- carbon(111) [Fd-3m] covered by bismuth telluride (0001) [R-3m]: r2SCAN+rVV10 with HSE06 band edges CBO (Bi2Te3 relative to C) -4.05 eV
- silica(10-10) [P3221] covered by aluminum phosphate (0001) [P3121], coincidence cell 2: r2SCAN+rVV10 with HSE06 band edges CBO (AlPO4 relative to SiO2) 0.749 eV
- lead tetrafluoride (001) [I4/mmm] covered by rubidium manganese fluoride (100) [Pm-3m]: r2SCAN+rVV10 with HSE06 band edges CBO (RbMnF3 relative to PbF4) 3.49 eV
- Fm-3m NaF(100) on Pnna GeAsSe(001): r2SCAN+rVV10 with HSE06 band edges CBO (NaF relative to GeAsSe) 4.02 eV